Calculated properties

Co4 Sc5 Sn1(110) slab [#123], 6.5 Å film by HSE12s (remark: doubtful: it includes the strain energy of another functional's geometry) -> surface energy 1.36 J/m2
HfZrMo [I4mm], (100) surface, 6.7 Å film by SG4 (remark: doubtful: it includes the strain energy of another functional's geometry) -> surface energy 2.21 J/m2
TaMo3 [Fm-3m], (110) surface, 6.7 Å film by HSE06 (remark: doubtful: it includes the strain energy of another functional's geometry) -> surface energy 3.35 J/m2
Al2 Co3 W1(101) slab [#123], 5.3 Å film by PET-OMat-S (machine-learned potential) -> surface energy 2.69 J/m2
face-centered cubic gold(11-20) slab, 10.3 Å film by EAM (force field) -> surface energy 0.98 J/m2; vs experiment: Au (fcc, Fm-3m): mean surface energy = 1.4 J/m²
ThFe2Ge2 [I4/mmm], (101) surface, 3.8 Å film by PBEsol -> surface energy 1.82 J/m2
Co1 Ir4(110) slab [#87], 12.6 Å film by r2SCAN (remark: doubtful: it includes the strain energy of another functional's geometry) -> surface energy 3.21 J/m2
As1 In4 N3(11-20) slab [#156], 9.2 Å film by PET-OMat-S (machine-learned potential) -> surface energy 0.59 J/m2